At the HSE06 on r²SCAN geometries level, a Ga atom (bonded to 4 O; 3.79 Å from the defect) at interstitial H (charge -1; as a hydroxyl; nearest metals Zn at 2.7 Å, In at 2.7 Å, Ga at 3.0 Å, Ga at 3.1 Å and In at 3.2 Å) in InGaZnO4 in a low-density amorphous state at 5.24 g/cm³ (remark: such values missed their lab check; a learned potential made the glass; metals trap two of the electrons, and in HSE06 such forms are almost never as stable as charge +1; includes a lasting rearrangement of the glass) shows a nuclear quadrupole coupling constant C_Q of ⁷¹Ga of 17.6 MHz.
At the ωB97M-V//r²SCAN+rVV10 level, the reaction O-[C5H13O2Si]* + Mo(NtBu)2(NMe2)2 → O-Mo(NtBu)2(NMe2)* + [C5H13O2Si]NMe2 (Mo(NtBu)2(NMe2)2 = bis(tert-butylimido)bis(dimethylamido)molybdenum) at a full inhibitor layer of trimethoxy(propyl)silane (bound by Si(nPr)(OMe)3 + H* → SiC5H13O2* + CH4O; 2.8 per nm²), less one molecule per cell, on a-SiO2 slab with 4.1 surface OH per nm² (1.45 nm² supercell) (remark: not checked against measurements; an unconfirmed saddle; one patch of a glass that a learned potential made; the slab has a lower form) shows an apparent barrier (transition state vs. separated reactants) of 1.01 eV and an activation barrier from the adsorbed state of 2.10 eV.
At the DFT-r2SCAN level, Cl at the asymmetric 70° grain boundary (10 -6 -4 1)/(8 -6 -2 -9) in hcp Ru (lowest arrangement found, 3.97 solute atoms per nm²) (remark: not checked against measurements; the solute changed the boundary's structure) shows a ΔE_seg averaged per solute atom, reference most stable site in bulk Ru (negative = bound) of -3.74 eV.
According to DFT-HSE06, Pd on Hf's site in monoclinic HfO2 in P21/c (net spin 0 μB at charge 0 and 1 μB at charge -1) (remark: such energies were too low in their lab check) has a classical (Franck-Condon) emission energy for radiative electron capture at charge 0 of 2.14 eV and a vertical excitation energy from the defect level to the CBM, initial charge state -1 of 4.57 eV.